DFT results

Q: What does r2SCAN+rVV10 give for HfRb$_{2}$S$_{4}$ (Pbca)?
A: The Rb 4p PDOS per atom integrated over occupied states is 6.0, the centre of gravity of the occupied Rb 4p states with respect to the top of the valence band is -10.47 eV, the Hf 5d PDOS per atom integrated over occupied states is 2.6, the S 3p PDOS per atom integrated over occupied states is 4.7 and the centre of gravity of the occupied S 3p states with respect to the top of the valence band is -2.31 eV.

Q: What does r2SCAN+U give for O$_{19}$Ta$_{6}$U$_{2}$ (Cmcm)?
A: The average Bader volume of U is 16.7 Å3, the average Bader volume of Ta is 9.0 Å3 and the average Bader volume of O is 13.5 Å3.

Task: estimate the DFT (r2SCAN) result for quicksilver (Hg) (Cmmm).
Answer: imaginary part of the interband dielectric function at 3 eV 15 and imaginary part of the interband dielectric function at 5 eV 1.9

Q: What does DFT (r2SCAN) give for Nb3Ru3Ir2 (Pmmm)?
A: The average partial charge on niobium by Bader partitioning is 1.34 e, the average partial charge on ruthenium by Bader partitioning is -0.49 e and the average partial charge on iridium by Bader partitioning is -1.26 e.

Q: What does DFT (r2SCAN) give for CoRbS$_{3}$Zr (P2$_{1}$/m)?
A: The average partial charge on rubidium by Bader partitioning is 0.83 e, the average partial charge on cobalt by Bader partitioning is 0.57 e, the average partial charge on zirconium by Bader partitioning is 2.11 e and the average partial charge on sulfur by Bader partitioning is -1.17 e.

Task: estimate the r2SCAN+rVV10 result for C$_{21}$H$_{21}$OP (R3).
Answer: ΔE$_{f}$ -0.10 eV per atom

Q: What does hybrid DFT (HSE06) give for LiMnNp$_{2}$O$_{8}$ (Cmmm)?
A: The calculated E$_{g}$ is 2.35 eV.

Task: estimate the DFT (r2SCAN) result for Cs(O2)4 (C2/m).
Answer: volume scaling exponent of the magnetic moment 0.31 and K 10.9 GPa

Task: estimate the DFT (r2SCAN) result for barium monouranate (BaUO$_{4}$) (Pbcm).
Answer: average partial charge on barium by Bader partitioning 1.64 e, average partial charge on uranium by Bader partitioning 2.99 e and average partial charge on oxygen by Bader partitioning -1.16 e

Task: estimate the DFT (r2SCAN) result for Al$_{2}$GaRh$_{5}$ (Pbam).
Answer: shortest Rh–Ga bond length 2.45 angstrom and shortest Rh–Al bond length 2.52 angstrom

Q: What does r2SCAN+rVV10 give for PS$_{2}$Se$_{2}$Y (P-1)?
A: The stiffness coefficient c$_{45}$ is 0.0 GPa, the stiffness coefficient c$_{46}$ is -2.7 GPa and the stiffness coefficient c$_{56}$ is -3.2 GPa.

Q: What does DFT (r2SCAN) give for AsIr$_{2}$LaSn (P4/nmm) (remark: metallic, and in good metals electrons carry most of the heat)?
A: The ratio of bulk to shear moduli (K/G) is 2.67, the longitudinal elastic wave velocity (v$_{l}$) is 4.35 km/s, the transverse speed of sound is 2.17 km/s, the average elastic wave velocity v$_{m}$ is 2.44 km/s, the θ$_{D}$ is 265 K and the minimum phonon thermal conductivity is 0.65 W/m·K.

Q: What does r2SCAN shifted to the HSE06 gap give for ClO$_{4}$Sb$_{3}$ (P2/c)?
A: The index of refraction along b at a wavelength of 589 nm is 2.22, the refractive index at 36° from [001] at a wavelength of 589 nm is 2.24 and the index of refraction at 41° to the a-axis for a wavelength of 589 nm is 2.26.

Task: estimate the DFT (r2SCAN) result for Mo2AlC MAX phase (P63/mmc).
Answer: wavelength of the reflectance dip 490 nm and R$_{min}$ at the reflectivity dip 32 %

Task: estimate the r2SCAN+rVV10 result for AgBiSSe (P6$_{3}$mc).
Answer: electron band mass 0.19 m₀

Task: estimate the DFT (r2SCAN) result for AgCuGaZn (P4mm).
Answer: Cu 3d PDOS per atom integrated over occupied states 9.8, Cu 3d-band center vs. E$_{F}$ (occupied states) -3.72 eV, Ag 4d PDOS per atom integrated over occupied states 9.8, Ag 4d-band center vs. E$_{F}$ (occupied states) -5.53 eV, Zn 3d PDOS per atom integrated over occupied states 10 and Zn 3d-band center vs. E$_{F}$ (occupied states) -7.93 eV

Q: What does DFT (r2SCAN) give for GaPd$_{8}$Si$_{2}$ (C2/m)?
A: The imaginary part of the interband dielectric function at 0.5 eV is 71, the imaginary part of the interband dielectric function at 0.75 eV is 37, the imaginary part of the interband dielectric function at 1 eV is 21, the imaginary part of the interband dielectric function at 1.25 eV is 18, the imaginary part of the interband dielectric function at 1.5 eV is 17 and the imaginary part of the interband dielectric function at 2 eV is 18.

Task: estimate the r2SCAN + spin-orbit coupling result for C11H20AuClN2 (C2/c).
Answer: hole-band spin splitting 0.00 meV, valence-band spin-splitting coefficient α 0.00 eV Å, spin-orbit-induced spin splitting in the conduction band 0.00 meV and spin-splitting coefficient α for conduction electrons 0.00 eV Å

Task: estimate the DFT (r2SCAN) result for GaOScY$_{2}$ (P4/mmm).
Answer: spectral width of the indefinite-permittivity range 0.00 eV and average imaginary part of the interband relative permittivity (800–2500 nm) 16

Q: What does DFT (r2SCAN) give for HfRhAuZn (I-4m2)?
A: The bare intraband plasma frequency ħω_p is 1.99 eV, the lowest volume plasmon energy E$_{p}$ is 13.50 eV, the fraction of incident sunlight absorbed by an opaque specimen is 45 %, the daylight transmittance of a 10 nm film is 18 %, the spectral width of the indefinite-permittivity range is 0.00 eV and the average imaginary part of the interband relative permittivity (800–2500 nm) is 34.

Task: estimate the r2SCAN+rVV10 result for C4H9NaO7 (P-1).
Answer: ΔE$_{f}$ -0.97 eV per atom

Q: What does DFT (r2SCAN) give for Ge$_{2}$Pt$_{7}$Zr (I4/mmm)?
A: The imaginary part of the interband dielectric function at 3 eV is 19 and the imaginary part of the interband dielectric function at 5 eV is 10.

Task: estimate the DFT (r2SCAN) result for MgPdTe (Pnma).
Answer: real dielectric function ε$_{1}$(633 nm) 10 and imaginary dielectric function ε$_{2}$(633 nm) 9.1

Task: estimate the DFT (r2SCAN) result for B$_{4}$Mn$_{2}$Sc (Immm).
Answer: net magnetization 0.00 μ_B/atom

Q: What does DFT (r2SCAN) give for N$_{4}$NbY$_{3}$ (Cmmm)?
A: The real dielectric function ε$_{1}$(633 nm) is -1.8 and the imaginary dielectric function ε$_{2}$(633 nm) is 3.6.

Q: What does DFT (r2SCAN) give for NiPt (Cmmm)?
A: The plasma energy is 5.26 eV, the Fermi velocity v$_{F}$ (rms) is 3.60 ×10⁵ m/s, the product of resistivity and mean free path is 7.88 ×10⁻¹⁶ Ω m², the lowest free-carrier plasma energy is 4.48 eV, the largest principal plasma frequency is 6.20 eV and the product of bulk resistivity and mean free path (ρ$_{0λ}$) along the optimal axis is 5.87 ×10⁻¹⁶ Ω m².

Q: What does DFT (r2SCAN) give for Nb$_{6}$Sn$_{6}$Zr (P6/mmm)?
A: The volume per atom is 21.0 Å3/atom.

Q: What does DFT (r2SCAN) give for BaSr5In6 (Cmmm)?
A: The ΔE$_{f}$ is -0.54 eV per atom.

Q: What does DFT (r2SCAN) give for Cu2CmO4 (I41/a)?
A: The density of states effective mass for electrons is 2.0 m₀, the effective DOS N$_{c}$ (T = 300 K) is 7.2e+19 per cm³, the energy separation to the next conduction band of the same spin is 0.42 eV, the valence-band hole effective mass is 8.0 m₀, the hole DOS mass m$_{dh}$ is 11 m₀ and the effective density of states in the valence band at 300 K is 9.1e+20 per cm³.

Task: estimate the DFT (r2SCAN) result for MgRhTiZn (P4mm).
Answer: CIELAB lightness L* 77, a* value 0.00, b* 1 and CIELAB chroma 1

Q: What does DFT (r2SCAN) give for ZrFeGa (Imma)?
A: The imaginary part of the interband dielectric function at 0.5 eV is 50, the imaginary part of the interband dielectric function at 0.75 eV is 45, the imaginary part of the interband dielectric function at 1 eV is 35, the imaginary part of the interband dielectric function at 1.25 eV is 28, the imaginary part of the interband dielectric function at 1.5 eV is 25 and the imaginary part of the interband dielectric function at 2 eV is 20.

Task: estimate the DFT (r2SCAN) result for Ir$_{6}$Mg$_{5}$Si (Immm).
Answer: average Bader volume of Mg 4.7 Å3, average Bader volume of Ir 23.1 Å3 and average Bader volume of Si 9.2 Å3